DFT results

rVV10 predicts that monoclinic diarsenic triselenide (space group C2/m) (uniaxial strain ∥ [010]: -0.5%) has a calculated band-gap energy of 0.47 eV. Experimentally, unstrained As2Se3 (amorphous) has an optical gap of 1.76 eV (298 K, Tauc gap).
WC predicts that trigonal F6 Sr1 V1 Zn1 (space group P312) has a CBM effective mass of 0.68 m₀.